Simulation summary

| Compound | Symmetry | Method | Result |
|---|---|---|---|
| SrPt3Ge | P4/nmm | r²SCAN | density 12.82 g/cm³; energy above competing phases 42 meV/atom; cohesive energy 5.33 eV/atom; states at Fermi level 0.27 per eV per atom |
| zircon-type DyCrO4 | - | r²SCAN+U | density 5.88 g/cm³; energy above competing phases -14 meV/atom |